Task: estimate the r2SCAN on HSE06 geometries result for the B-Mg pair (B$_\text{Si}$–Mg$_\text{Si}$) in 4H-SiC [P6$_{3}$mc, no. 186] (4H polytype, charge 0, spin 3/2, on the quasi-cubic site of Si and the quasi-cubic site of Si, about C1 symmetry, nucleus: C with 3 Si at 1.85 to 1.87 Å and 1 Mg at 2.12 Å, 3.52 Å from the atom with the most spin, mean of 2 alike) (remark: the ground state is unsure; in a test radical the isotropic part was over 25% off the all-electron value).
Answer: ¹³C Fermi contact term a 20.1 MHz and anisotropic ¹³C HFC A$_{aniso}$ (A∥ = A$_{iso}$ + 2A_aniso) 12.7 MHz

Q: What does r2SCAN on HSE06 geometries give for the Be-Ge pair (Be$_\text{C}$–Ge$_\text{C}$) in cubic diamond (C) (charge -1, spin 1/2, about C3v symmetry, nucleus: C with 3 C at 1.51 to 1.52 Å and 1 Ge at 1.80 Å, 1.8 Å from the atom with the most spin, mean of 3 alike) (remark: in a test radical the isotropic part was over 25% off the all-electron value)?
A: The ¹³C Fermi contact term a is 11.6 MHz and the anisotropic ¹³C HFC A$_{aniso}$ (A∥ = A$_{iso}$ + 2A_aniso) is 3.07 MHz.